First-principles data

a-InZnO (In:Zn = 1:1), In atom (bonded to 5 O at 2.05 to 2.34 Å), sample 1, generated by quenching, no defect introduced
functional: DFT (r2SCAN)
remark: such values missed their lab check, which had only other elements; a learned potential made the glass
¹¹⁵In nuclear quadrupole coupling constant (C_Q): -284 MHz
quadrupolar asymmetry parameter η_Q: 0.33

amorphous In-Ga-Zn oxide (In:Ga:Zn = 2:1:1), In atom (bonded to 4 O and 1 H; to 5 O without the defect; 1.94 Å from the defect) at an O vacancy holding one H (charge +1; as H on metal; the missing O was bonded to 3 In and 1 Zn; nearest metals Zn at 1.9 Å, In at 2.1 Å, In at 2.5 Å, In at 2.6 Å and Zn at 3.5 Å)
functional: DFT (r2SCAN)
remark: such values missed their lab check, which had only other elements; a learned potential made the glass
¹¹⁵In nuclear quadrupole coupling constant (C_Q): 217 MHz
quadrupolar asymmetry parameter η_Q: 0.84

amorphous 3:1:1 indium-gallium-zinc oxide, In atom (bonded to 5 O; 2.97 Å from the defect) at interstitial H (charge -1; as a hydroxyl; nearest metals In at 2.7 Å, In at 2.8 Å, In at 2.9 Å, In at 3.0 Å and Zn at 3.1 Å)
functional: HSE06 on r2SCAN geometries
remark: such values missed their lab check, which had only other elements; a learned potential made the glass; metals trap two of the electrons, and in HSE06 such forms are almost never as stable as charge +1; includes a lasting rearrangement of the glass
¹¹⁵In nuclear quadrupole coupling constant (C_Q): 74 MHz

a-InGaO (In:Ga = 3:1), In atom (bonded to 6 O; 3.04 Å from the defect) at an O vacancy holding two H (charge +2; as one H on metal and a hydroxyl; the missing O was bonded to 1 In and 2 Ga; nearest metals Ga at 1.7 Å, Ga at 2.2 Å, In at 2.4 Å, In at 3.2 Å and Ga at 3.4 Å)
functional: DFT (r2SCAN)
remark: such values missed their lab check, which had only other elements; a learned potential made the glass; includes a lasting rearrangement of the glass
¹¹⁵In nuclear quadrupole coupling constant (C_Q): -209 MHz
quadrupolar asymmetry parameter η_Q: 0.75

InGaZnO4 in the amorphous phase, In atom (bonded to 6 O; 3.43 Å from the defect) at interstitial H (charge -1; as H on metal; nearest metals Ga at 1.8 Å, In at 2.0 Å, Zn at 2.3 Å, Ga at 2.9 Å and In at 3.2 Å)
functional: LAK on r2SCAN geometries
remark: such values missed their lab check, which had only other elements; a learned potential made the glass; usually not the lowest form at this charge; includes a lasting rearrangement of the glass
¹¹⁵In nuclear quadrupole coupling constant (C_Q): 118 MHz

a-InGaO (In:Ga = 1:1), In atom (bonded to 5 O and 1 H; to 5 O without the defect; 1.98 Å from the defect) at interstitial H (charge -1; as H on metal; nearest metals In at 1.7 Å, In at 2.0 Å, Ga at 3.2 Å, Ga at 3.5 Å and In at 3.5 Å)
functional: HSE06 on r2SCAN geometries
remark: such values missed their lab check, which had only other elements; a learned potential made the glass; usually not the lowest form at this charge; includes a lasting rearrangement of the glass
¹¹⁵In nuclear quadrupole coupling constant (C_Q): -207 MHz

a-InGaO (In:Ga = 2:1), In atom (bonded to 5 O at 2.03 to 2.39 Å), sample 1, generated by quenching, no defect introduced
functional: DFT (r2SCAN)
remark: such values missed their lab check, which had only other elements; a learned potential made the glass
¹¹⁵In nuclear quadrupole coupling constant (C_Q): -191 MHz
quadrupolar asymmetry parameter η_Q: 0.26

amorphous 10:1:1 indium-gallium-zinc oxide, In atom (bonded to 5 O; 3.51 Å from the defect) (the lower in coupling of 2 such) at interstitial H (charge +1; as a hydroxyl; nearest metals In at 2.5 Å, In at 2.7 Å, Zn at 2.7 Å, In at 2.9 Å and In at 3.1 Å)
functional: DFT (r2SCAN)
remark: such values missed their lab check, which had only other elements; a learned potential made the glass
¹¹⁵In nuclear quadrupole coupling constant (C_Q): -245 MHz
quadrupolar asymmetry parameter η_Q: 0.68

amorphous 1:1:2 indium-gallium-zinc oxide, In atom (with a share of the trapped electrons; neighbours O at 2.10, 2.15 and 2.23 Å; nearest metal Zn at 2.78 Å; 1.76 Å from the defect) at an O vacancy (charge 0; the missing O was bonded to 1 In and 2 Zn; nearest metals In at 1.8 Å, Zn at 1.8 Å, Zn at 2.2 Å, Zn at 2.8 Å and In at 3.4 Å)
functional: HSE06 on r2SCAN geometries
remark: such values missed their lab check, which had only other elements; a learned potential made the glass
¹¹⁵In nuclear quadrupole coupling constant (C_Q): 297 MHz
quadrupolar asymmetry parameter η_Q: 0.85

amorphous 2:3:1 indium-gallium-zinc oxide, In atom (bonded to 5 O; 3.92 Å from the defect) at an O vacancy holding two H (charge 0; as two H on metals; the missing O was bonded to 2 In, 1 Ga and 1 Zn; nearest metals In at 1.8 Å, Ga at 2.1 Å, Zn at 2.4 Å, In at 2.4 Å and In at 3.4 Å)
functional: DFT (r2SCAN)
remark: such values missed their lab check, which had only other elements; a learned potential made the glass; the sign means little, as η is near 1
¹¹⁵In nuclear quadrupole coupling constant (C_Q): -132 MHz
quadrupolar asymmetry parameter η_Q: 0.98

amorphous In2O3, In atom (bonded to 5 O at 2.05 to 2.34 Å), defect-free, quenched sample 2
functional: HSE06 on r2SCAN geometries
remark: such values missed their lab check, which had only other elements; a learned potential made the glass
¹¹⁵In nuclear quadrupole coupling constant (C_Q): -297 MHz

amorphous 4:1:1 indium-gallium-zinc oxide, In atom (bonded to 5 O at 2.06 to 2.19 Å) (the lower in coupling of 2 such), sample 1, generated by quenching, no defect introduced
functional: LAK on r2SCAN geometries
remark: such values missed their lab check, which had only other elements; a learned potential made the glass
¹¹⁵In nuclear quadrupole coupling constant (C_Q): -142 MHz